First-principles data

According to r²SCAN+rVV10, Ag substituting for Cu in quadruple perovskite SrFe4Cu3O12 [Im-3] (1 in 6) (remark: doubtful) has a density of electronic states g(E) within roughly 0.4 eV on either side of the Fermi level of 0.249 states/eV per atom, a DOS spin polarization near EF of 10.33 %, a total spin magnetic moment of the cell of 27.05 Bohr magnetons and a largest atomic spin magnetic moment of 3.313 Bohr magnetons.
According to r2SCAN, a lutetium dopant on a platinum site (LuPt) in CoPtO₂ delafossite (1 in 7) has a density of electronic states g(E) within roughly 0.4 eV on either side of the Fermi level of 0.230 states/eV per atom.
At the HISS level, a neutral carbon vacancy defect (VC) (next to 6 Hf) in TaHf₅C₂ [P3m1] (32-atom cell) shows a density of electronic states g(E) within roughly 0.4 eV on either side of the Fermi level of 0.567 states/eV per atom.
According to HSE06, a tungsten dopant on a platinum site (W_Pt) in Cu3Au-type Pt₃V (1 in 24) (remark: doubtful: the cell isn't fully relaxed) has a density of electronic states g(E) within roughly 0.4 eV on either side of the Fermi level of 0.423 states/eV per atom, a DOS spin polarization near EF of 15.82 %, a total spin magnetic moment of the cell of 13.18 Bohr magnetons and a largest atomic spin magnetic moment of 1.913 Bohr magnetons.
At the vdW-DF-cx level, Cu₄Ti₃Si₂ [P6̄2m] shows a density of electronic states g(E) within roughly 0.4 eV on either side of the Fermi level of 0.514 states/eV per atom.
At the HSE06 level, GaZnAu₆Ba₂ [R3̄m] shows a density of electronic states g(E) within roughly 0.4 eV on either side of the Fermi level of 0.369 states/eV per atom.
At the r²SCAN+rVV10 level, Ir₃Cr [Pm3̄m] shows a density of electronic states g(E) within roughly 0.4 eV on either side of the Fermi level of 0.696 states/eV per atom, a DOS spin polarization near EF of 33.06 % and a largest atomic spin magnetic moment of 2.416 Bohr magnetons.
At the PBEsol level, a neutral Ga vacancy in Zr2PtGa3 [P63/mmc] (36-atom cell) shows a density of electronic states g(E) within roughly 0.4 eV on either side of the Fermi level of 0.816 states/eV per atom.